formula  symmetry  functional  remark  lowest plasmon resonance energy (max-conductivity or avg. polarization) [eV]
Tl$_7$Tm  Fm-3m, cubic  r2SCAN, for the best-conducting or the mean polarisation  -  10.47
ThRe2Al10  Cmcm  r2SCAN, for the best-conducting or the mean polarisation  above a zero of ε1 at 0.51 eV that is too damped to count  17.15
Si$_3$Y  I4/mmm, tetragonal  r2SCAN+rVV10, for the best-conducting or the mean polarisation  -  16.68
Ga$_2$MgSc$_2$  P4/mbm, tetragonal  r2SCAN, for the best-conducting or the mean polarisation  above a zero of ε1 at 1.82 eV that is too damped to count  13.90
HfNTa  P4/nmm, tetragonal  r2SCAN, for the best-conducting or the mean polarisation  above a zero of ε1 at 2.68 eV that is too damped to count  15.83
PtSi$_2$Zr$_2$  C2/m, monoclinic  r2SCAN, for the best-conducting or the mean polarisation  above a zero of ε1 at 1.07 eV that is too damped to count  18.67
Se$_3$Zr$_2$  R-3, rhombohedral  r2SCAN, for the best-conducting or the mean polarisation  above a zero of ε1 at 1.46 eV that is too damped to count  18.83
Ba$_6$O$_{42}$Ta$_9$Ti$_7$  Cm, monoclinic  r2SCAN, for the best-conducting or the mean polarisation  -  0.62
MnCuSb2  P-3m1  r2SCAN, for the best-conducting or the mean polarisation  -  15.76
Ge$_3$LaNb  P6$_3$/mmc, hexagonal  r2SCAN+rVV10, for the best-conducting or the mean polarisation  above a zero of ε1 at 0.61 eV that is too damped to count  16.26
Al$_3$CuNb$_2$  R-3m, rhombohedral  r2SCAN, for the best-conducting or the mean polarisation  above a zero of ε1 at 0.18 eV that is too damped to count  18.63
CuInTi  P6$_3$/mmc, hexagonal  r2SCAN, for the best-conducting or the mean polarisation  above a zero of ε1 at 2.62 eV that is too damped to count  13.89